Computed values

Task: estimate the r2SCAN result for Cr3Ni3Pd in Cmcm (spin-restricted).
Answer: ΔE_f 0.24 eV per atom

Task: estimate the r2SCAN result for Rb3BaNi2Ir2O12 in R3m.
Answer: ΔE_f -1.33 eV per atom

Task: estimate the r2SCAN result for PrH3 in Pmmn.
Answer: ΔE_f -0.61 eV per atom

Q: What does r2SCAN give for Cs40Na10CrAg9Bi20 in P-1?
A: The ΔE_f is -0.46 eV per atom.

Task: estimate the r2SCAN result for MgZrS3 in R-3.
Answer: ΔE_f -1.71 eV per atom

Task: estimate the r2SCAN result for V3C2 in Cmcm.
Answer: ΔE_f -0.59 eV per atom

Task: estimate the r2SCAN+rVV10 result for CdI2-type HfS2 (spin-restricted).
Answer: ΔE_f -1.81 eV per atom

Q: What does r2SCAN+rVV10 give for ScOBr in R-3m?
A: The ΔE_f is -3.07 eV per atom.

Q: What does r2SCAN give for ScZn2Ge2 in P63/mmc (no spin)?
A: The ΔE_f is -0.28 eV per atom.

Q: What does r2SCAN give for ordered Cs0.125Rb0.875Au in R-3m?
A: The ΔE_f is -0.27 eV per atom.

Q: What does PBEsol give for half-Heusler TiIrAs?
A: The ΔE_f is -0.83 eV per atom.

Task: estimate the r2SCAN result for ordered Ba0.5Ca0.5SnSb2 in I4/mmm.
Answer: ΔE_f -0.41 eV per atom

Q: What does PBEsol give for LuScRuAu in P4/nmm?
A: The ΔE_f is -0.70 eV per atom.

Task: estimate the r2SCAN result for Sr5VSb4 in P-1.
Answer: ΔE_f -1.06 eV per atom

Q: What does r2SCAN give for AuGeN in P6_3cm?
A: The ΔE_f is 0.09 eV per atom.

Q: What does r2SCAN+rVV10 give for MgBeSe2 in P-42_1m?
A: The ΔE_f is -1.17 eV per atom.

Task: estimate the r2SCAN+U result for Zn2SiO4 in R-3 (spin-restricted).
Answer: ΔE_f -2.35 eV per atom
In experiments on Zn2SiO4 (R-3), the formation enthalpy is -1636.7 kJ/mol, or -2.4233 eV/atom (298 K).

Task: estimate the r2SCAN result for Na3FeSc2Ir2O9 in P63/mmc.
Answer: ΔE_f -2.08 eV per atom

Task: estimate the r2SCAN result for Ga6Se in P-1.
Answer: ΔE_f -0.15 eV per atom

Task: estimate the r2SCAN+U result for Fe32O35 in P1.
Answer: ΔE_f -1.46 eV per atom

Task: estimate the HSE06 result for Cs9SrW5TcO24 in P1.
Answer: ΔE_f -2.18 eV per atom

Q: What does r2SCAN give for GaHfN in R-3m?
A: The ΔE_f is -1.10 eV per atom.

Task: estimate the r2SCAN result for CuSi3 in Pmma.
Answer: ΔE_f 0.01 eV per atom

Task: estimate the r2SCAN result for CrGaGe in P4/nmm.
Answer: ΔE_f -0.04 eV per atom